Calculated properties

crystal, system, functional, remark, reaction energy at infinite separation of the adsorbed species [eV]
elementary reaction Ru(acac)3(ads) → Ru(acac)2(ads) + acac(ads) on the Ru(0001) surface, acac: acetylacetonate, RPBE//rev-vdW-DF2, "this method puts whole depositions too far uphill; an adsorbed state has a lower form, perhaps behind a barrier", -0.68
surface reaction AlI₂_ads → AlI_ads + I_ads on single-crystal Mo(321), -, rev-vdW-DF2, this method puts whole depositions too far uphill; a bond is so stretched that an adsorbate may be little more than its pieces, -1.75